{"compound": "Cd2HgC3N6", "space_group": "C2/m", "method": "PBEsol", "remark": "doubtful: the cell and its end members may not have kept one structure", "energy of mixing from CdCN2 and HgCN2 in the R-3m structure [meV/atom]": -0.149}
{"compound": "Hg₂CdC₃N₆", "space_group": "C2/m, No. 12", "method": "SCAN+rVV10", "remark": "doubtful: the cell and its end members may not have kept one structure", "energy of mixing from CdCN2 and HgCN2 in the R-3m structure [meV/atom]": -0.522}